DFT results

- amorphous InGaZnO4, O atom (bonded to 1 In, 1 Ga and 2 Zn; 3.70 Å from the defect) at interstitial H (charge -1; as a hydroxyl; nearest metals Ga at 2.3 Å, Ga at 2.4 Å, Zn at 2.4 Å, In at 2.6 Å and Zn at 2.7 Å): LAK on r²SCAN geometries (remark: such values missed their lab check; a learned potential made the glass; it may ionize in a larger cell; metals trap two of the electrons, and in HSE06 such forms are almost never as stable as charge +1; includes a lasting rearrangement of the glass) ¹⁷O quadrupolar coupling constant C_Q 1.67 MHz
- scission of surface-bound Rh(PF₃)₄ into surface-bound Rh(PF₃)₃ and PF₃ on Rh(111): optB88-vdW//rev-vdW-DF2 (remark: the same calculation in rev-vdW-DF2 missed its lab check) activation energy from the adsorbed reactant 0.10 eV
- a-InGaZnO (In:Ga:Zn = 3:2:1), O atom (bonded to 2 In and 1 Ga; 2.94 Å from the defect) at an O vacancy (charge +2; the missing O was bonded to 2 In, 1 Ga and 1 Zn; nearest metals Zn at 2.5 Å, In at 2.8 Å, Ga at 2.8 Å, In at 3.3 Å and In at 3.5 Å): r²SCAN (remark: such values missed their lab check; a learned potential made the glass; includes a lasting rearrangement of the glass) ¹⁷O quadrupolar coupling constant C_Q 5.90 MHz, asymmetry parameter η of the electric field gradient tensor 0.83
- gas-phase ion-pair formation e⁻ + GaEtCl → GaEt⁺ + Cl⁻ + e⁻: PBE0-D3(BJ)//ωB97X-D3(BJ) (remark: not checked against measurements) reaction threshold energy from thermochemistry at 0 K 6.86 eV
- ZrO2 (Pca21), C on O's site, on the 4a site with 3 Zr + 1 O neighbours at a mean 2.23 Å: HSE06 (remark: the host's gap may be too narrow) (4+/3+) level relative to the valence band maximum 2.46 eV, (4+/3+) level's depth below the conduction band minimum 3.07 eV, (3+/2+) level relative to the valence band maximum 2.91 eV, (3+/2+) level's depth below the conduction band minimum 2.62 eV, (2+/0) level relative to the valence band maximum 3.06 eV, (2+/0) level's depth below the conduction band minimum 2.47 eV
- perovskite cell of 8 BaTiO₃ units with 6 of its barium atoms replaced by calcium, one quasi-random cell, stress-free, space group P42mc, pseudocubic axes a ≤ b ≤ c: LDA (remark: the same calculation in r2SCAN+rVV10 missed its lab check; the perovskite cell's tilts and polarity may come from its cation order; the cell is polar, so this may be a frozen ferroelectric's response) frequency of the soft mode polarized along a 86 cm-1, soft phonon frequency for polarization along b 86 cm-1, polar soft-mode frequency ωSM along c 102 cm-1, soft-mode dielectric strength normalised to the sum over all polar phonons (E ∥ a) 0.59, soft-mode share of the b-axis lattice permittivity 0.59, Δε_soft/ε_ion along c 0.29
- hydroxylated alpha-Al₂O₃ (0001) surface with 15.3 bridging OH groups per square nanometre, reaction O-H* + Ta(NMe2)5 → O-Ta(NMe2)4* + HNMe2 (first ligand exchange), 1.37 nm² cell: RPBE//r²SCAN+rVV10 (remark: not checked against measurements; other bonds change too) energy of reaction between isolated reactants and isolated products 1.35 eV
- B–hfac bond cleavage on Cu(111) (BOC(CF₃)(CHC(CF₃)(O))* → hfac* + B*), hfac: hexafluoroacetylacetonate: harmonic transition-state theory on RPBE//rev-vdW-DF2 log10 of the forward rate constant in s⁻¹ at 200 °C -9.6, log10 of the forward rate constant in s⁻¹ at 300 °C -5.7, log10 of the forward rate constant in s⁻¹ at 400 °C -3.0, 300 °C reverse rate constant per site at unit coverages, log10(k/s⁻¹) 11.3
- Cl_O in an amorphous-Al₂O₃ stack between TaN(001) electrodes carrying 4.8×10¹⁴ additional O per cm², 2.0 Å from the electrode's outer plane at interface 1, at a site bonded to 2 Al + 1 Ta, 8.0×10¹³ per cm²: PBEsol (remark: one site in one model; only its sign was checked against measurements) Δφbn (positive if EWF rises) -0.14 eV
- RuO4 adsorbed on Si(111), with one H on each top Si atom, coverage 0.87 per nm², intact: r²SCAN+rVV10 (remark: at best metastable, as a reacted form is lower in r2SCAN+rVV10; a bond of the surface opens) deformation energy of the surface 2.16 eV, energy cost of distorting the adsorbate from its free geometry to its adsorbed geometry 3.22 eV, interaction energy of adsorbate and substrate frozen in their adsorbed geometries -7.98 eV, adsorption energy contribution from nonlocal vdW correlation -0.26 eV, ΔZPE of adsorption 0.03 eV, maximum adsorbate vibrational wavenumber (harmonic approximation) 981 cm-1
- HfSiO₄ (I4₁/amd), complex of interstitial hydrogen and interstitial hydrogen, charge 0: r²SCAN (remark: such values missed their lab check, which had only other elements; the frozen core may make Hf's shifts 10 to 20% too large) Hf 4f initial-state CLS (binding-energy scale, perfect-crystal reference) of one atom at a distance of 2.2 Å from the defect centre 0.21 eV, Hf 4f ΔBE (initial state, defective minus perfect crystal, 2-atom average at 2.8 Å from the defect center) 0.11 eV
- RuCp2 adsorbed on a free monolayer of WS2, coverage 0.72 per nm², intact: r²SCAN+rVV10 net QTAIM charge of the adsorbate 0.03 e, E_vac(after adsorption) − E_vac(before adsorption) -0.18 eV
- Ti(OiPr)4 adsorbed on 4H-SiC(0001), with one H on each top Si atom, coverage 0.64 per nm², intact: ωB97M-V//r²SCAN+rVV10 (remark: not checked against measurements) adsorption energy (negative if bound) -0.93 eV
- bare W(110) surface, reaction [S]* + HfCl4 → Cl* + [S]HfCl3* at a full inhibitor layer of butanethiol (bound by BuSH → C4H9* + S* + ½ H2; 2.7 per nm²), 1.48 nm² cell: optB88-vdW//r²SCAN+rVV10 (remark: not checked against measurements; an unconfirmed saddle; the top may be a constrained point on the way into the layer) apparent activation energy relative to the separated reactants -0.45 eV, activation energy from the adsorbed state 0.27 eV
- the reaction CH3CH* → CH3C* + H* on Al-terminated Al3Ti(110): rev-vdW-DF2 (remark: this method missed its lab check) activation energy from the adsorbed reactant 0.48 eV
- Ni in place of one Si atom 3.5 Å below the Ni-terminated δ-Ni2Si(100) surface, axes b < a < c: r²SCAN+rVV10 on rescaled rev-vdW-DF2 geometries (remark: the same calculation in rev-vdW-DF2 missed its lab check on pure metals; the clean slab may be magnetic) E_f(Ni_Si) referenced to solid Si and FM bulk Ni 1.98 eV
- hydrogen interstitial defect in amorphous In-Ga-Zn oxide of metal composition In:Ga:Zn = 2:1:2, charge -1, with H bonded to In at 1.90 Å, In at 2.00 Å, and 2.59 Å from the nearest O: r²SCAN (remark: a learned potential made the glass; this method's wavenumbers just missed their lab check) highest hydrogen mode frequency, harmonic 1304 cm-1, net atomic charge of H from Bader analysis -0.46 e
- gaseous BH(OEt), name: ethoxohydridoboron: ωB97M-V//ωB97X-D3(BJ) B 2p character of the orbital vacated on vertical ionization 52 %, B 2s character of the orbital vacated on vertical ionization 22 %, O 2p character of the orbital vacated on vertical ionization 10 %, H 1s character of the orbital vacated on vertical ionization 6 %, proportion of the orbital vacated on vertical ionisation lying outside the occupied shells of the free atoms 9 %, RMS radius of the orbital vacated by vertical ionization 1.4 angstrom
- P–As pair (neutral atoms, isolated), lowest electronic state found, relative to the separate atoms: scalar-relativistic Hartree-Fock (remark: not checked against measurements) energy relative to the separated atoms at R = 0.5 Å 1000.0 eV, energy relative to the separated atoms at R = 0.6 Å 562.6 eV, energy relative to the separated atoms at R = 0.7 Å 322.6 eV, energy relative to the separated atoms at R = 0.8 Å 196.9 eV, energy relative to the separated atoms at R = 0.9 Å 126.8 eV, energy relative to the separated atoms at R = 1 Å 84.24 eV
- reaction AlH2(N(CH3)2)* → AlH2* + N(CH3)2* on Al-terminated γ-TiAl(110): harmonic transition-state theory on optB88-vdW//rev-vdW-DF2 (remark: the same calculation in rev-vdW-DF2 missed its lab check on barriers) log10 of the forward rate constant in s⁻¹ at 200 °C 4.7, log10 of the forward rate constant in s⁻¹ at 300 °C 6.2, log10 of the forward rate constant in s⁻¹ at 400 °C 7.3, 300 °C reverse rate constant per site at unit coverages, log10(k/s⁻¹) 8.8, log10 of the reactive uptake coefficient per gas-surface collision at T = 300 °C 0.0
- the gas-phase dissociation Mo(PhEt)2 → Mo(PhEt) + PhEt, PhEt: ethylbenzene: ωB97M-V//ωB97X-D3(BJ) (remark: not checked against measurements) bond cleavage energy at 0 K 3.52 eV
- monoclinic (P21/c) HfO2 with Mg on 3.12% of the cation sites and compensating vacancies on 1.56% of the O sites, clamped to the polar phase's (111) plane at +1% biaxial strain, in its own lowest orientation, one quasi-random Hf31MgO63 cell: r²SCAN+rVV10 (remark: not checked against measurements) relative energy with respect to the ferroelectric Pca2_1 film 24.8 meV per formula unit
- the gas-phase dissociative electron attachment e⁻ + AlF3 → AlF2 + F⁻: PBE0-D3(BJ)//ωB97X-D3(BJ) (remark: not checked against measurements) reaction threshold energy from thermochemistry at 0 K 3.14 eV
- a single W adatom on α-cristobalite SiO2(101) with 4.9 single silanols per nm², unreacted with the surface: rev-vdW-DF2 (remark: the same calculation in r2SCAN+rVV10 missed its lab check; rests on an intact structure that is metastable against reacting with the surface) energy required to remove the adatom from the surface to vacuum as a free atom 0.60 eV